Calculated properties

At the hybrid DFT (HSE06) level, a neutral vacant Ti site in monoclinic Ti₄CoBi₂ in C2/c, no. 15 (28-atom supercell, referenced to the pure elements) (remark: doubtful: it includes the strain energy of another functional's geometry) shows an energy of formation of 1.9 eV.
At the DFT-PBEsol level, a Na substitutional on In in CuAu-ordered copper indium sulfide in P-4m2, no. 115 (1/8 substitution) shows an energy of substitution of 0.4 eV.
At the PET-MAD-S 1.6 (machine-learned potential) level, low-temperature orthorhombic NaCN in Pmmn shows an atomic volume of 16 A^3/atom.
According to optB88-vdW, rhombohedral LiBaSr₃Bi₃O₁₂ in R-3m, no. 166 (remark: doubtful: it includes the strain energy of another functional's geometry) has an E_form of -1.9 eV per atom.